Simulation summary

gaseous InH(NH2), name: amidohydridoindium; binary-encounter-Bethe (BEB) theory on Hartree-Fock orbitals with an ωB97M-V threshold (remark: not checked against measurements); electron-impact TICS at 8 eV: 0.0427 Å²; electron-impact TICS at 10 eV: 0.383 Å²; electron-impact TICS at 12 eV: 0.929 Å²; electron-impact TICS at 15 eV: 1.89 Å²; electron-impact TICS at 20 eV: 3.42 Å²; electron-impact TICS at 30 eV: 5.31 Å²
gaseous GeMe2Cl, name: chlorodimethylgermanium; binary-encounter-Bethe (BEB) theory on Hartree-Fock orbitals with an ωB97M-V threshold (remark: not checked against measurements); electron-impact TICS at 8 eV: 0.00256 Å²; electron-impact TICS at 10 eV: 0.311 Å²; electron-impact TICS at 12 eV: 0.676 Å²; electron-impact TICS at 15 eV: 1.99 Å²; electron-impact TICS at 20 eV: 4.93 Å²; electron-impact TICS at 30 eV: 8.96 Å²
gaseous NbH2, name: niobium dihydride; binary-encounter-Bethe (BEB) theory on Hartree-Fock orbitals with an ωB97M-V threshold (remark: not checked against measurements; its ionization threshold is unsure; Hartree-Fock's electronic state may differ from DFT's); electron-impact TICS at 8 eV: 0.0696 Å²; electron-impact TICS at 10 eV: 0.443 Å²; electron-impact TICS at 12 eV: 1.22 Å²; electron-impact TICS at 15 eV: 2.66 Å²; electron-impact TICS at 20 eV: 4.39 Å²; electron-impact TICS at 30 eV: 6.13 Å²
gaseous SnMe, name: methyltin; binary-encounter-Bethe (BEB) theory on Hartree-Fock orbitals with an ωB97M-V threshold (remark: not checked against measurements); electron-impact TICS at 8 eV: 0.424 Å²; electron-impact TICS at 10 eV: 1.28 Å²; electron-impact TICS at 12 eV: 2.22 Å²; electron-impact TICS at 15 eV: 3.33 Å²; electron-impact TICS at 20 eV: 5.27 Å²; electron-impact TICS at 30 eV: 7.32 Å²
gaseous InH2, name: indium dihydride; binary-encounter-Bethe (BEB) theory on Hartree-Fock orbitals with an ωB97M-V threshold (remark: not checked against measurements); electron-impact TICS at 8 eV: 0.0758 Å²; electron-impact TICS at 10 eV: 0.467 Å²; electron-impact TICS at 12 eV: 0.960 Å²; electron-impact TICS at 15 eV: 1.80 Å²; electron-impact TICS at 20 eV: 3.05 Å²; electron-impact TICS at 30 eV: 4.35 Å²
gaseous TiCpMe2, name: (cyclopentadienyl)dimethyltitanium; binary-encounter-Bethe (BEB) theory on Hartree-Fock orbitals with an ωB97M-V threshold (remark: not checked against measurements; Hartree-Fock's electronic state may differ from DFT's); electron-impact TICS at 8 eV: 0.322 Å²; electron-impact TICS at 10 eV: 1.04 Å²; electron-impact TICS at 12 eV: 2.35 Å²; electron-impact TICS at 15 eV: 4.43 Å²; electron-impact TICS at 20 eV: 8.96 Å²; electron-impact TICS at 30 eV: 15.3 Å²
gaseous SiMe2(tBu), name: (tert-butyl)dimethylsilicon; binary-encounter-Bethe (BEB) theory on Hartree-Fock orbitals with an ωB97M-V threshold (remark: not checked against measurements); electron-impact TICS at 8 eV: 0.241 Å²; electron-impact TICS at 10 eV: 0.672 Å²; electron-impact TICS at 12 eV: 1.22 Å²; electron-impact TICS at 15 eV: 2.79 Å²; electron-impact TICS at 20 eV: 7.34 Å²; electron-impact TICS at 30 eV: 13.9 Å²
gaseous GaMe2(Me-amd), name: (N,N'-dimethylacetamidinato)dimethylgallium; binary-encounter-Bethe (BEB) theory on Hartree-Fock orbitals with an ωB97M-V threshold (remark: not checked against measurements); electron-impact TICS at 8 eV: 0.0553 Å²; electron-impact TICS at 10 eV: 0.488 Å²; electron-impact TICS at 12 eV: 1.25 Å²; electron-impact TICS at 15 eV: 3.04 Å²; electron-impact TICS at 20 eV: 7.85 Å²; electron-impact TICS at 30 eV: 15.1 Å²
gaseous SiH2(OSiMe3), name: dihydrido(trimethylsiloxo)silicon; binary-encounter-Bethe (BEB) theory on Hartree-Fock orbitals with an ωB97M-V threshold (remark: not checked against measurements); electron-impact TICS at 8 eV: 0.0394 Å²; electron-impact TICS at 10 eV: 0.373 Å²; electron-impact TICS at 12 eV: 0.730 Å²; electron-impact TICS at 15 eV: 1.97 Å²; electron-impact TICS at 20 eV: 5.77 Å²; electron-impact TICS at 30 eV: 11.3 Å²
gaseous MoCp(NO), name: (cyclopentadienyl)(nitrosyl)molybdenum; binary-encounter-Bethe (BEB) theory on Hartree-Fock orbitals with an ωB97M-V threshold (remark: not checked against measurements; its ionization threshold is unsure; Hartree-Fock's electronic state may differ from DFT's; a ground state's spin is unsure; spin-contaminated); electron-impact TICS at 8 eV: 0.207 Å²; electron-impact TICS at 10 eV: 0.593 Å²; electron-impact TICS at 12 eV: 1.69 Å²; electron-impact TICS at 15 eV: 3.39 Å²; electron-impact TICS at 20 eV: 6.85 Å²; electron-impact TICS at 30 eV: 12.2 Å²
gaseous Mo(NCMe), name: (acetonitrile)molybdenum; binary-encounter-Bethe (BEB) theory on Hartree-Fock orbitals with an ωB97M-V threshold (remark: not checked against measurements; Hartree-Fock's electronic state may differ from DFT's); electron-impact TICS at 8 eV: 0.178 Å²; electron-impact TICS at 10 eV: 0.805 Å²; electron-impact TICS at 12 eV: 1.74 Å²; electron-impact TICS at 15 eV: 3.29 Å²; electron-impact TICS at 20 eV: 5.94 Å²; electron-impact TICS at 30 eV: 9.38 Å²
gaseous AlCl2(NMe3), name: dichloro(trimethylamine)aluminium; binary-encounter-Bethe (BEB) theory on Hartree-Fock orbitals with an ωB97M-V threshold (remark: not checked against measurements); electron-impact TICS at 8 eV: 0.306 Å²; electron-impact TICS at 10 eV: 0.802 Å²; electron-impact TICS at 12 eV: 1.27 Å²; electron-impact TICS at 15 eV: 3.22 Å²; electron-impact TICS at 20 eV: 7.41 Å²; electron-impact TICS at 30 eV: 13.5 Å²